DFT results

According to r2SCANh, La1 Mn1 O6 Sb1 (No. 149) has an E_f of -2.4 eV per atom.
At the r2SCAN+U level, Cd7 Cu16 O32 Pd1 (No. 82) shows an E_f of -0.8 eV per atom.
According to r2SCAN meta-GGA, Er1 In1 Pd1 (No. 189) has an E_f of -0.9 eV per atom.
According to r2SCAN meta-GGA, Cu1 Sb2 Tm1 (No. 129) has an E_f of -0.6 eV per atom.